Simulation summary

Calculations on anatase TiO2 (I41/amd) containing 9.1×10²⁰ cm⁻³ substitutional Ce on Ti sites (3.12% site fraction) (regular array of uncharged dopant atoms, r2SCAN-optimized cell of the undoped host, site point group -42m) with r2SCAN (remark: not checked against measurements) yield a mean nearest-neighbour distance of cerium of 2.160 Å, a shortest bond length around Ce of 2.122 Å, a d_max(Ce–NN) of 2.235 Å, a magnitude of the Ce off-centring from the lattice site of 0.00 Å and an average nearest-neighbor distance of the replaced atom in the undoped crystal of 1.951 Å.